Calculated properties

Ba₂Sc₂O₅ (C2/m); LDA (remark: doubtful: it includes the strain energy of another functional's geometry); ΔHf: -3.7 eV per atom
MgCd₃ZnS₃Se₂ (P1), P1 ordered phase, 45% dissimilar pairs; SevenNet-0 (machine-learned potential); ΔHf: -0.8 eV per atom
EuSnSeTe (I4̄m2); PBEsol; ΔHf: -1.1 eV per atom
In₃BiTe₄ (I4/mmm); PBEsol; ΔHf: -0.2 eV per atom
MoNbS₄ (Pmmn); mBEEF (remark: doubtful: it includes the strain energy of another functional's geometry); ΔHf: -0.9 eV per atom
Ca₂ZnWO₆ (I4/m); PBEsol; ΔHf: -2.5 eV per atom
PbHgTe₂ (C2/m); r2SCAN-L (remark: doubtful: it includes the strain energy of another functional's geometry); ΔHf: -0.2 eV per atom
C10F8 (P21/c); HSE06+D3(BJ) (remark: doubtful: it includes the strain energy of another functional's geometry); ΔHf: -0.8 eV per atom
FeAu₇ (I4/mmm); PBEsol; ΔHf: 0.1 eV per atom
SrCaB₄C₄ (P4/mcc); HSE06; ΔHf: -0.3 eV per atom
KLiSn₄Cl₁₀ (I422); r2SCAN+rVV10 (remark: doubtful: it includes the strain energy of another functional's geometry); ΔHf: -1.4 eV per atom
CsAgAu₂Se₂ (C2/m), C2/m ordered phase, 33% dissimilar pairs; PBEsol+D3(BJ) (remark: doubtful: it includes the strain energy of another functional's geometry); ΔHf: -0.1 eV per atom
LaHgGa (P63/mmc); r2SCAN; ΔHf: -0.6 eV per atom
CaCd (Pnma); r2SCAN; ΔHf: -0.3 eV per atom
Mg₂ZrTaN₄ (Imma), Imma ordered phase, 46% dissimilar pairs; r2SCAN+SOC (remark: doubtful: it includes the strain energy of another functional's geometry); ΔHf: -1.4 eV per atom
FeAlO4 (I41md); PBEsol; ΔHf: -1.9 eV per atom
WNi₃ (P4/mmm); WC (remark: doubtful: it includes the strain energy of another functional's geometry); ΔHf: 0.0 eV per atom
Ag₂SnS₂Te (Imm2); HSE06; ΔHf: -0.3 eV per atom
KIrSe₂ (P3̄m1); r2SCAN; ΔHf: -0.8 eV per atom
CeIrSn3 (I4mm); r2SCAN (remark: doubtful: it includes the strain energy of another functional's geometry); ΔHf: -0.5 eV per atom
Ag7Ni2 (I4/mmm); PET-OMat-S (machine-learned potential); ΔHf: 0.1 eV per atom
Ba₂LuBiO₆ (C2/m); BEEF-vdW; ΔHf: -2.5 eV per atom
TaVGe (Imma); r2SCAN; ΔHf: -0.3 eV per atom
CrHfPt₆ (P4/mmm); PBEsol; ΔHf: -0.6 eV per atom
Ga₃AlNAs₃ (R3m); LDA (remark: doubtful: it includes the strain energy of another functional's geometry); ΔHf: -0.2 eV per atom
PbReF6 (R-3); r2SCAN (remark: doubtful: it includes the strain energy of another functional's geometry); ΔHf: -2.4 eV per atom
Sc₂InN (R3̄m); MACE-MPA-0 (machine-learned potential); ΔHf: -1.2 eV per atom
Hf3Mn2Pd (P4/mmm); SCAN+rVV10 (remark: doubtful: it includes the strain energy of another functional's geometry); ΔHf: -0.4 eV per atom
Zr₂AuNiCu₂In₂ (P4̄m2); BLYP (remark: doubtful: it includes the strain energy of another functional's geometry); ΔHf: -0.3 eV per atom
CrCo₂ (Pnma); MACE-MPA-0 (machine-learned potential); ΔHf: 0.0 eV per atom
NbNi₆Si (P4/mmm); MS0 (remark: doubtful: it includes the strain energy of another functional's geometry); ΔHf: -0.3 eV per atom
InLu₅N₆ (C2/m); HSE06 (remark: doubtful: it includes the strain energy of another functional's geometry); ΔHf: -1.5 eV per atom